Computed values

Randomly placed Si vacancies in YSi [Cmcm] (6.2 per 100 lattice sites, or 12% of the Si sites, begun with parallel moments) was studied in PBEsol (remark: relaxed without spin), where its typical Si–Si NN distance equals 2.48 Å, its typical interatomic distance from silicon to the closest yttrium atom equals 2.91 Å and its typical Y–Y NN distance equals 3.51 Å.